First-principles data

RuCo2NiSi8 (space group Cmmm) was studied in PET-OMat-S (machine-learned potential), where its Voigt–Reuss–Hill shear modulus equals 43.81 GPa, its aggregate Young's modulus Y (VRH) equals 120.4 GPa, its VRH Poisson's ratio equals 0.374, its v_L (polycrystal) equals 6.539 km s⁻¹, its polycrystalline shear wave velocity equals 2.929 km s⁻¹ and its θ_D from elastic constants equals 412.0 K.
indium phosphide (space group P-6m2) was studied in SevenNet-l3i5 (machine-learned potential), where its Voigt–Reuss–Hill shear modulus equals 13.41 GPa, its aggregate Young's modulus Y (VRH) equals 37.11 GPa and its energy difference ΔE with respect to the R-3m phase equals 331.7 meV per atom. When InP (F-43m) is measured, the shear modulus is 34 GPa and the Young's modulus is 89 GPa.
YSc2InN4 (space group P4/mmm) was studied in SevenNet-0 (machine-learned potential), where its Voigt–Reuss–Hill shear modulus equals 93.68 GPa, its aggregate Young's modulus Y (VRH) equals 241.9 GPa, its single-crystal elastic constant C11 equals 309.7 GPa, its single-crystal elastic constant C12 equals 132.1 GPa, its single-crystal elastic constant C13 equals 135.5 GPa and its single-crystal elastic constant C33 equals 312.7 GPa.
Within PET-OMat-S (machine-learned potential), ordered CdTe0.5S0.5 (space group P4/mmm) is found to have a Voigt–Reuss–Hill shear modulus of 25.69 GPa, an aggregate Young's modulus Y (VRH) of 66.41 GPa, a single-crystal elastic constant C11 of 86.98 GPa, a single-crystal elastic constant C12 of 38.17 GPa, a single-crystal elastic constant C13 of 31.98 GPa and a single-crystal elastic constant C33 of 102.0 GPa.
Within PBEsol, ScNiSb (space group F-43m) (at the lattice parameters of LuNiSb) is found to have a Voigt–Reuss–Hill shear modulus of 60.42 GPa, an aggregate Young's modulus Y (VRH) of 146.0 GPa, a single-crystal elastic constant C11 of 166.2 GPa, a single-crystal elastic constant C12 of 41.83 GPa and a single-crystal elastic constant C44 of 59.27 GPa.
Within PET-OMat-S (machine-learned potential), TiWRh2 (space group P4/mmm) is found to have a Voigt–Reuss–Hill shear modulus of 81.94 GPa, an aggregate Young's modulus Y (VRH) of 219.6 GPa, a single-crystal elastic constant C11 of 415.7 GPa, a single-crystal elastic constant C12 of 108.3 GPa, a single-crystal elastic constant C13 of 164.6 GPa and a single-crystal elastic constant C33 of 348.1 GPa.
Within PET-OMat-S (machine-learned potential), PtCuSn2 (space group P-3m1) is found to have a Voigt–Reuss–Hill shear modulus of 23.02 GPa, an aggregate Young's modulus Y (VRH) of 64.07 GPa, a single-crystal elastic constant C11 of 114.6 GPa, a single-crystal elastic constant C12 of 93.05 GPa, a single-crystal elastic constant C13 of 75.97 GPa and a single-crystal elastic constant C33 of 170.5 GPa.
Within PET-OMat-S (machine-learned potential), PtCoNi2Si4 (space group Pm) is found to have a Voigt–Reuss–Hill shear modulus of 76.92 GPa and an aggregate Young's modulus Y (VRH) of 201.3 GPa.
sodium thioantimonite (space group R3c) was studied in PET-OMat-S+D3(BJ) (machine-learned potential), where its Voigt–Reuss–Hill shear modulus equals 17.64 GPa, its aggregate Young's modulus Y (VRH) equals 43.93 GPa, its single-crystal elastic constant C11 equals 61.39 GPa, its single-crystal elastic constant C12 equals 21.88 GPa, its single-crystal elastic constant C13 equals 19.05 GPa and its single-crystal elastic constant C33 equals 31.46 GPa.
FePd3Ni3Al (space group P-4m2) was studied in EAM (force field), where its Voigt–Reuss–Hill shear modulus equals 39.41 GPa, its aggregate Young's modulus Y (VRH) equals 107.6 GPa, its single-crystal elastic constant C11 equals 159.0 GPa, its single-crystal elastic constant C12 equals 121.1 GPa, its single-crystal elastic constant C13 equals 119.0 GPa and its single-crystal elastic constant C33 equals 159.4 GPa.
Within GFN1-xTB (tight binding), ST12 germanium is found to have a Voigt–Reuss–Hill shear modulus of 38.34 GPa, an aggregate Young's modulus Y (VRH) of 94.55 GPa, an energy difference ΔE with respect to the P63/mmc phase of 144.9 meV per atom, a VRH Poisson's ratio of 0.233 and a Vickers hardness predicted by an empirical model of 5.789 GPa. Measurements on Ge (Fd-3m) find a shear modulus of 54.5 GPa (isotropic aggregate from single-crystal elastic data), a Young's modulus of 138 GPa and a microindentation hardness of 7.644 GPa. Measurements on Ge (cubic, Fd-3m) find a Poisson's ratio of 0.278.
C4Si (space group R-3m) was studied in GFN1-xTB (tight binding), where its Voigt–Reuss–Hill shear modulus equals 243.8 GPa, its aggregate Young's modulus Y (VRH) equals 588.7 GPa, its single-crystal elastic constant C11 equals 649.5 GPa, its single-crystal elastic constant C12 equals 125.3 GPa, its single-crystal elastic constant C13 equals 166.2 GPa and its single-crystal elastic constant C33 equals 830.7 GPa.